Ti5VRh6 (Immm)
functional: hybrid DFT (HSE06)
remark: doubtful: it includes the strain energy of another functional's geometry
formation energy from the elements: -0.92 eV/atom

Y4N2STe2 (No. 12), H_i× center, calculated in a cell of 27 atoms
functional: DFT (r2SCAN)
remark: doubtful
M_tot per cell: 0.169 μB
maximum spin magnetic moment on a single atom: 0.010 μB

Mg2HgSe3 (No. 9)
functional: MACE-MPA-0+D3(BJ) (machine-learned potential)
mean atomic volume: 27.2 Å^3/atom

MgZrSb (No. 129)
functional: HSE12+SOC
computed band gap: 0.00 eV

Mg2Pt9Sb (No. 123), V_Pt× center (site 2 of 4), calculated in a cell of 24 atoms
functional: optB86b-vdW
DOS near EF (about ±0.4 eV): 0.615 states/eV per atom

CePd2Al2In6 (C2/m)
functional: hybrid DFT (HSE06)
DOS near EF (about ±0.4 eV): 0.228 states/eV per atom
electron spin polarization in an energy window around EF: 0.43 %
maximum spin magnetic moment on a single atom: 1.014 μB

RuCuAl3(110) surface (No. 107), 6.6 Å thick film
functional: MVS
workfunction: 4.59 eV

Co2PtNi2 (No. 12)
functional: EAM (force field)
softest optical mode frequency at q = 0 (negative if unstable): 133.6 cm⁻¹

ScAsO3 (No. 160), V_Sc× center, calculated in a cell of 35 atoms
functional: DFT-PBEsol
remark: doubtful: the moment doesn't fit the electron count, so bands are partly filled on this k-mesh
M_tot per cell: 0.611 μB
maximum spin magnetic moment on a single atom: 0.059 μB

scandium sesquisulfide (No. 148), Zr_Sc center (site 1 of 3), substitution level 1/12
functional: DFT (r2SCAN)
substitution energy: 1.19 eV

Ba2AuSb (No. 123)
functional: DFT (LDA)
DOS near EF (about ±0.4 eV): 0.392 states/eV per atom

FrKCl2 (R-3m), (11-20) surface, 4.7 Å film
functional: HSE12s+SOC
computed Eg (direct): 5.588 eV

Ra2GeO4(001) surface (No. 139), 6.7 Å thick film
functional: hybrid DFT (HSE06)
electron affinity (EA): 0.79 eV

HfZrTa2Se8 (No. 12)
functional: MACE-MPA-0 (machine-learned potential)
remark: doubtful: it includes the strain energy of another functional's geometry
formation energy from the elements: -1.05 eV/atom

ScGe2TaO8 (No. 119), V_Ge× center (site 1 of 2), calculated in a cell of 24 atoms
functional: DFT (LDA)
remark: doubtful: differences from other cells or methods may come from unequal k-meshes, smearings or other settings
maximum spin magnetic moment on a single atom: 0.480 μB

MgFeF4 (No. 15)
functional: DFT-PBEsol
Debye temperature (elastic): 396.0 K

ZrNbMn4 (No. 216)
functional: DFT-PBEsol
lattice parameter a: 6.837 Å

SnLa2PbO6 (No. 146)
functional: MACE-MPA-0+D3(BJ) (machine-learned potential)
bulk modulus B0: 77 GPa

La6As3Bi2Sb (No. 12)
functional: SevenNet-l3i5 (machine-learned potential)
G_VRH: 26.51 GPa
aggregate Young's modulus Y (VRH): 68.31 GPa
highest Gamma-point phonon wavenumber of the calculated cell: 142.6 cm⁻¹
energy relative to the composition-weighted average of La2AsBi and La2AsSb in their P4/mmm forms: -0.972 meV per atom
νH: 0.288
longitudinal sound velocity vl (polycrystalline): 3.651 km/s

CuBiSe2 (No. 62), As_Se center (4-fold site), substitution level 1/16
functional: DFT-PBEsol
substitution energy: 1.01 eV

MgCe2Si2 (No. 127)
functional: DFT-PBEsol
lattice parameter a: 7.212 Å
cell length c: 4.269 Å

Ag5Cu (No. 38), Li_Cu center, substitution level 1/6
functional: MACE-MPA-0 (machine-learned potential)
substitution energy: -0.89 eV

Mg2YSc3Pd6 (No. 107)
functional: DFT (r2SCAN)
density ρ: 7.069 g/cm3
mean nearest-neighbour distance: 2.818 Å
lattice parameter a: 4.694 Å
cell length c: 19.42 Å
average distance between Sc and its 14 nearest neighbours: 3.048 Å
average distance between Y and its 14 nearest neighbours: 3.094 Å

Y2Sc3In3N8 (No. 12), Ge_N center (site 3 of 5), substitution level 1/16
functional: MACE-MPA-0 (machine-learned potential)
substitution energy: 4.68 eV

YNbSn(100) surface (No. 129), 6.2 Å thick film
functional: DFT (r2SCAN)
mean nearest-neighbour distance: 2.904 Å
film thickness (nucleus to nucleus): 4.444 Å
shortest interatomic contact: 2.721 Å

Hf3Zr2S6Se4 (No. 156), V_Se× center (site 3 of 4), 45-atom simulation cell, with respect to the elemental phases
functional: r²SCAN+D3(BJ)-ATM
remark: doubtful: it includes the strain energy of another functional's geometry
ΔEf: 3.29 eV

B2 PdAl (Pm-3m), Ge substituting for Pd, 1 in 16
functional: rev-vdW-DF2
remark: doubtful: it includes the strain energy of another functional's geometry
substitution energy: 2.53 eV

Cd2SSe (No. 2), V_S× center (site 1 of 2), 36-atom simulation cell, with respect to the elemental phases
functional: PET-OMat-S (machine-learned potential)
ΔEf: 1.61 eV

Y2Pd2In, (100) film, about 8 Å thick
functional: DFT-PBEsol
lattice parameter a: 3.630 Å
unit cell dimension b: 7.663 Å
mean nearest-neighbour distance: 2.826 Å
vertical distance between the top and bottom atoms: 6.081 Å

CoB2SnO6 (No. 148), P_O center, substitution level 1/18
functional: DFT (r2SCAN)
lattice parameter a: 4.782 Å
cell length c: 15.14 Å
average nearest-neighbor distance at the doped site: 1.856 Å
atomic volume change ΔΩ/Ω0: 4.406 %

ScCuSe2(11-20) surface (No. 156), 11.7 Å thick film
functional: HISS
remark: doubtful: it includes the strain energy of another functional's geometry
surface energy γ: 0.58 J/m²

Ti2NbIn(110) surface (No. 123), 7.1 Å thick film
functional: DFT-PBEsol
surface energy γ: 1.89 J/m²